Computed values

Formula  Symmetry  Case  Functional  Remark  E_f [eV]
In6GaAs6Sb  P1  neutral As vacancy (site 3 of 6), 28-atom cell, from the pure elements  DFT-LDA  doubtful: it includes the strain energy of another functional's geometry  2.6
KNaLi2S2  P4mm, #99  neutral lithium vacancy, 24 atoms per supercell, pure elements as reference  MACE-MPA-0 (machine-learned potential)  -  2.4
InAl5P3As3  P3m1, #156  neutral phosphorus vacancy (site 2 of 3), 36 atoms per supercell, pure elements as reference  BEEF-vdW  doubtful: it includes the strain energy of another functional's geometry  1.9
Sn6Ge9Si  Cm  neutral Sn interstitial, 32-atom cell, from the pure elements  hybrid DFT (HSE06)  doubtful: it includes the strain energy of another functional's geometry  2.2
Sc5BiTe4  Immm, #71  neutral antisite bismuth on the scandium sublattice (site 2 of 3), 30 atoms per supercell, pure elements as reference  r²SCAN+SOC  doubtful: it includes the strain energy of another functional's geometry  2.9
Ge2TeS2  Cc, #9  neutral germanium vacancy (4-fold site), 30 atoms per supercell, pure elements as reference  DFT (PBEsol)  -  1.0
InGaAl2P4  I-42m  neutral Ga-on-Al antisite, 40-atom cell, from the pure elements  DFT (r2SCAN)  -  0.5
ZnGa2GeO6  P-3m1, #164  neutral antisite germanium on the gallium sublattice, 40 atoms per supercell, pure elements as reference  hybrid DFT (HSE06)  doubtful: it includes the strain energy of another functional's geometry  2.0
Ba2Au2Al6Si3  I4mm, #107  neutral aluminum vacancy (4-fold site), 26 atoms per supercell, pure elements as reference  r²SCAN+SOC  doubtful: it includes the strain energy of another functional's geometry  0.4
Sr3Ru4Sn4  I-42m, #121  neutral interstitial strontium, 33 atoms per supercell, pure elements as reference  r²SCAN+SOC  doubtful: it includes the strain energy of another functional's geometry  2.5
Ti5Cu3Al2  P3m1, #156  neutral antisite aluminum on the copper sublattice (site 2 of 3), 40 atoms per supercell, pure elements as reference  hybrid DFT (HSE06)  doubtful: it includes the strain energy of another functional's geometry  -0.7
MnZn2WO6  R3, #146  neutral antisite manganese on the zinc sublattice (6-fold site), 40 atoms per supercell, pure elements as reference  DFT (r2SCAN)  not the ground state  -0.8